First-principles data

1. HfNbC2 (P4/mmm), Ti substituting for Hf, 1 in 8: DFT (PBEsol) length of lattice vector a 3.187 Å, lattice parameter c 4.504 Å, mean distance between the dopant and its 6 nearest neighbours 2.213 Å, change in average atomic volume -1.135 %